| compound | system | method | remark | nuclear quadrupole coupling constant C_Q of ⁷¹Ga [MHz] |
|---|---|---|---|---|
| low-density amorphous InGaZnO4 (5.24 g/cm³) | Ga atom (bonded to 4 O; 2.92 Å from the defect) at interstitial H (charge -1; as H on metal; nearest metals Ga at 1.6 Å, In at 2.7 Å, Ga at 2.7 Å, Ga at 2.9 Å and Zn at 2.9 Å) | LAK on r2SCAN geometries | such values missed their lab check; a learned potential made the glass; usually not the lowest form at this charge | 20.5 |